Computed values

Pm3Pd20P6 in Fm-3m was studied in r2SCAN, where its ΔEf equals -0.75 eV atom⁻¹.
Within HSE06, trigonal Be1 C6 Si6 in P-3m1 is found to have a calculated band gap of 1.07 eV.
Within PBEsol, harmonic, hexagonal Be1 Ge1 Te1 Zr2 in P-6m2 (element: Ge) is found to have a single-axis r.m.s. vibration amplitude of germanium at 298 K calculated with the PBEsol functional of 0.063 Å.
Within r2SCAN+U, orthorhombic In1 O4 W1 in Cmmm (remark: the magnetic order is undecided) is found to have a magnetic moment of 0.17 Bohr magnetons per atom.